Calculated properties

According to HSE12s, LaRuPd2Al4 (space group R-3m) has a DOS within ~0.4 eV of EF of 0.336 states/eV per atom.
At the vdW-DF3-opt2 level, the (001) surface of Ba2AuSe (space group Cmcm) (11.8 Å film) shows a work function φ of 2.68 eV.
At the HSE06 level, Sc4CSe3 (space group Cmmm) shows a calculated band gap of 0.00 eV.
At the HSE03 level, hexagonal HfB2 shows a calculated band gap of 0.00 eV. Experimentally, it has a band gap of 0 eV (a metal, no gap).
At the r2SCAN level, a neutral Te-on-Pt antisite in PtPd2Te3Se3 (space group P3m1) (36-atom cell, from the pure elements) shows an E_form of 1.95 eV.
At the BEEF-vdW level, a neutral N interstitial in ZrIrPt2 (space group P4/mmm) (32-atom cell) shows a DOS within ~0.4 eV of EF of 0.506 states/eV per atom.
According to vdW-DF3-opt2, the Vac_Bi^{0} defect in BaMg2Bi2 (space group I4/mmm) (relative to the pure elements, supercell of 45 atoms) (remark: doubtful: it includes the strain energy of another functional's geometry) has an E_form of 2.24 eV.
At the PBEsol level, a thin film exposing the (100) face of Y2Mo2Ge2C (thickness ≈ 9 Å, indices referred to the ordered cell, Cr substituted for the outermost Mo) shows a total magnetic moment per atom of 0.46 μB/atom.
According to WC, AgCu9 (space group Pmmm) has a calculated band gap of 0.00 eV.
At the HSE06 level, Pb2CdSeTe2 (space group P3m1) shows a volume per atom of 30.5 Å^3/atom.
According to PBEsol, the Au_Bi defect (site 2 of 2) in rhombohedral BaBiO3 (space group R-3) (1 of 6 replaced) has a DOS within ~0.4 eV of EF of 0.069 states/eV per atom.
According to sX-LDA, the P_As^{0} defect in a sheet of AsP5 (supercell of 30 atoms) (remark: doubtful) has a CBM depth below vacuum of 4.18 eV.
At the r2SCAN level, Y2Pd6In (space group P-3m1) shows a DOS within ~0.4 eV of EF of 0.359 states/eV per atom, a GH of 21.04 GPa, a VRH-averaged elastic modulus E of 59.69 GPa, an elastic modulus C11 of 185.5 GPa, an elastic modulus C12 of 88.83 GPa and an elastic modulus C13 of 102.6 GPa.
According to r2SCAN, the (010) surface of LaAuIn (space group Pnma) (9.6 Å film) has an ionisation energy of 3.57 eV.
According to r2SCAN, the (100) surface of CrB-type VB (space group Cmcm) (6.0 Å film) has a work function φ of 4.22 eV.
At the PBEsol level, the (100) surface of NiAgZn4 (space group C2/m) (8.6 Å film) shows a work function φ of 3.84 eV.
According to HISS+SOC, Ga4AlP3As2 (space group R3m) has a calculated band gap of 2.18 eV.
At the rev-vdW-DF2 level, Ta3AgAu (space group I4mm) shows a calculated band gap of 0.00 eV.
At the PBEsol level, Ru4Ir4Co (space group I4/mmm) shows an elastic modulus C33 of 583.4 GPa, an elastic modulus C44 of 276.4 GPa, a Poisson's ratio (Hill) of 0.234, a polycrystalline longitudinal elastic wave velocity vl of 6.231 km s⁻¹, a polycrystalline transverse sound velocity of 3.670 km s⁻¹ and an elastic Debye temperature θD of 510.7 K.
At the HSE06 level, the P_i^{0} defect in Ga5Al2PAs6 (space group I-4m2) (supercell of 28 atoms) (remark: doubtful) shows a net spin magnetisation per cell of 0.000 μ_B and a largest atomic spin magnetic moment of 0.000 μ_B.
At the r2SCAN+SOC level, HfRu2Si2 (space group I4/mmm) shows a volume per atom of 15.3 Å^3/atom.
According to WC, the Vac_O^{0} defect (site 2 of 3) in MgSO4 (space group Pmn21) (relative to the pure elements, supercell of 24 atoms) (remark: doubtful: it includes the strain energy of another functional's geometry) has an E_form of 2.71 eV.
According to HSE06, the (100) facet of MgZr3N4 (space group I4/mmm) (9.0-Å-thick slab) (remark: doubtful: it includes the strain energy of another functional's geometry) has a surface energy of 1.38 J/m².
According to r2SCAN, Sr3RhIn3Sn2 (space group P-62m) has a calculated band gap of 0.00 eV.